Simulation summary

HISS run on Si vacancy (V_Si) near the SiO2/4H-SiC(1-100) interface, 4H-SiC, 1.1 Å in from interface 2, bonding 3 C + 1 O (remark: one site in one model; shallow levels aren't counted; the defect moves or rebonds away from this site; includes a wider rearrangement of the stack; its rebonding leaves an atom further out short of a bond; a broken-symmetry spin state) finished: equilibrium charge state for EF = E_VBM of 4H-SiC = 2 e, stable charge q for a Fermi energy at the 4H-SiC conduction-band edge = -3 e